1. tetragonal ZrAu (P4/nmm), Au-site Ag, 1 out of 16: HSE density of states within about 0.4 eV of the Fermi energy 0.424 states/eV per atom
2. β-Si₃N₄, Si-site Pt, 1 out of 18: HISS (remark: doubtful) calculated largest gap near EF 2.252 eV; vs experiment: undoped Si3N4 (amorphous): band gap 5.0 eV (stoichiometric)
3. trigonal Hf₂N (101̄0) (P3̄m1), slab thickness = 16.7 Å: GGA-PBEsol work function Φ 3.5 eV
4. InGa5Te4S2 (Cm), sheet, 1 layer: HISS (remark: doubtful) ionization energy 6.0 eV